SCAN gives InN2Sc [Pm, monoclinic] a reciprocal of the direction-averaged inverse hole effective mass of 0.619 mₑ.